| Formula | Symmetry | Functional | Permittivity at 633 nm (ε1) | Permittivity at 633 nm (ε2) |
|---|---|---|---|---|
| EuCrO4 | I41/amd | r²SCAN | 4.5 | 0.63 |
| Sr2RuAgN | P4/mmm | r²SCAN | -2.9 | 9.8 |
| Cu2ScTe3 | C2/m | r2SCAN+rVV10 | 7.8 | 7.0 |
| Zr4Bi2Sb | I-42d | r²SCAN | 2.4 | 14 |
| Y2CuAu | P2_1/m | r²SCAN | -9.4 | 12 |
| Ba3Cu | P4/mmm | r²SCAN | -4.1 | 11 |
| NbFeIrGa | F-43m | r²SCAN | 13 | 24 |
| BaCuZn | P6_3/mmc | r²SCAN | -12 | 10 |
| Sc2ZrGaO | P4/mmm | r²SCAN | 3.0 | 25 |
| HfZr2Bi3 | Cmcm | r2SCAN+rVV10 | 7.5 | 22 |
| Ta2Co3Au2 | R-3m | r²SCAN | 2.4 | 23 |
| ScZrPtCu | F-43m | r²SCAN | -3.1 | 7.1 |
| HfPtSi2 | Cmcm | r²SCAN | 0.66 | 24 |
| ZrTiCo4 | F-43m | r²SCAN | -3.3 | 26 |
| MnCuZnGa | F-43m | r²SCAN | 0.09 | 15 |
| Rh4Sn3Bi | Pm | r²SCAN | -1.3 | 17 |